Simulation summary

(1 1 0)-oriented α-PtTi surface, 7.1-Å-thick slab by r²SCAN -> density of states within about 0.2 eV of the Fermi level 0.805 states/eV per atom
intermetallic V5WRu4 in P4/mmm by GGA-PBEsol -> density of states within about 0.2 eV of the Fermi level 1.173 states/eV per atom, shear modulus (Hill average) 101.8 GPa, Young's modulus (Hill average) 271.6 GPa, elastic constant C11 396.3 GPa, elastic constant C12 214.6 GPa, elastic constant C13 204.1 GPa
(11-20)-oriented intermetallic TiPd4Al3 surface in R-3m, 8.7-Å-thick slab by HSE -> density of states within about 0.2 eV of the Fermi level 0.369 states/eV per atom
calcium manganese gallium germanide (Ca3MnGa3Ge2) in P-62m, (10-10) face, 6.0-Å-thick slab by r²SCAN -> density of states within about 0.2 eV of the Fermi level 0.624 states/eV per atom, spin polarisation near the Fermi level 15.65 %, largest spin moment on one atom 4.144 μB